r2SCAN meta-GGA predicts that Si2C (I-4m2) has an atomic volume of 13.0 Å3/atom.
TPSS gives HfMo2Nb (P4/mmm) an atomic volume of 17.4 Å3/atom.
DFT (PBEsol) gives CaO2 (C2/c) a frequency of the lowest Γ-point optical mode (negative values denote imaginary frequencies) of 166.9 1/cm, an orientation-averaged phonon thermal conductivity at 300 K of 12.02 W/(m·K) and an isotopically pure lattice thermal conductivity κ_pure at 300 K, averaged over x, y and z of 12.19 W/(m·K).
HSE06 hybrid DFT predicts that Ba3CaSe4 (Cmmm) (on the lattice of Ba3CaTe4) has a computed energy gap of 3.00 eV.
DFT (PBEsol) predicts that InGa5Sb6 (P31m) (remark: without LO-TO splitting) has a highest-frequency Γ mode without LO–TO splitting of 220 1/cm.
r2SCAN meta-GGA gives AgPt2Ta (P4/mmm) (on the lattice of HfPt2Ag) a basal-plane ρλ of 11.60 10⁻¹⁶ Ω m² and an out-of-plane (c-axis) ρλ product of 12.15 10⁻¹⁶ Ω m².
MACE-MPA-0 (machine-learned potential) predicts that Pb4CdSe2Te3 (R3m) has a single-crystal elastic constant C44 of 18.46 GPa, a ν (Hill average) of 0.348, a vL (polycrystal) of 2.766 km s⁻¹, a shear sound speed (polycrystalline) of 1.334 km s⁻¹ and a Debye temperature (elastic) of 140.8 K.
vdW-DF-cx gives CdNaRbTe2 (I-4m2) an atomic volume of 34.1 Å3/atom.